Computed values

| formula | space group | functional | result |
|---|---|---|---|
| SrRh4B4 | P42/n | r²SCAN | mean Bader basin volume V_Bader of Sr 16.4 Å^3; mean Bader basin volume V_Bader of Rh 16.0 Å^3; mean Bader basin volume V_Bader of B 8.5 Å^3 |
| Sc8Co2Al | C2/m | r²SCAN | mean Bader basin volume V_Bader of Sc 15.2 Å^3; mean Bader basin volume V_Bader of Co 34.5 Å^3; mean Bader basin volume V_Bader of Al 41.2 Å^3 |
| InGa3Bi | C2/m | r²SCAN | mean Bader basin volume V_Bader of In 26.7 Å^3; mean Bader basin volume V_Bader of Ga 19.7 Å^3; mean Bader basin volume V_Bader of Bi 33.0 Å^3 |
| Bi2Cu2InO4Se2 | I4/mmm | r2SCAN+rVV10 | mean Bader basin volume V_Bader of Bi 19.8 Å^3; mean Bader basin volume V_Bader of Cu 12.6 Å^3; mean Bader basin volume V_Bader of In 11.7 Å^3; mean Bader basin volume V_Bader of O 12.5 Å^3; mean Bader basin volume V_Bader of Se 25.6 Å^3 |
| La2O2(O2) | C2/m | r²SCAN | mean Bader basin volume V_Bader of La 18.5 Å^3; mean Bader basin volume V_Bader of O 13.5 Å^3 |
| Ba3Au2Bi2 | C2/m | r2SCAN+rVV10 | mean Bader basin volume V_Bader of Ba 29.5 Å^3; mean Bader basin volume V_Bader of Au 31.6 Å^3; mean Bader basin volume V_Bader of Bi 47.3 Å^3 |
| Rb2HgMnBr6 | C2/m | r2SCAN+U+rVV10 | mean Bader basin volume V_Bader of Rb 29.3 Å^3; mean Bader basin volume V_Bader of Hg 20.9 Å^3; mean Bader basin volume V_Bader of Mn 12.1 Å^3; mean Bader basin volume V_Bader of Br 36.8 Å^3 |
| Ca2Pd4Sn3 | Cmce | r²SCAN | mean Bader basin volume V_Bader of Ca 14.1 Å^3; mean Bader basin volume V_Bader of Pd 22.6 Å^3; mean Bader basin volume V_Bader of Sn 22.6 Å^3 |